RPBE//rev-vdW-DF2 gives the reaction Ru(EtCp)(dmpd)(g) + 4 H2(g) → Ru(s) + 7 C2H4(g) (dmpd: 2,4-dimethylpentadienyl) (remark: this method missed its lab check, putting depositions too far uphill) an electronic reaction energy of 0.84 eV, a reaction free energy with each gas at 1 bar (200 °C) of -1.23 eV, a reaction free energy with each gas at 1 bar (300 °C) of -1.73 eV and a reaction free energy with each gas at 1 bar (400 °C) of -2.20 eV.